Simulation summary

An O atom (bonded to 3 In and 1 Ga; 3.91 Å from the defect) at interstitial H (charge -1; as a hydroxyl; nearest metals Ga at 2.4 Å, Zn at 2.6 Å, In at 2.8 Å, Zn at 3.3 Å and Zn at 3.4 Å) in underdense amorphous InGaZnO4 of density 4.75 g/cm³ was studied in HSE06 on r2SCAN geometries (remark: such values missed their lab check; a learned potential made the glass; metals trap two of the electrons, and in HSE06 such forms are almost never as stable as charge +1; includes a lasting rearrangement of the glass), where its quadrupole coupling C_Q of ¹⁷O equals -4.24 MHz.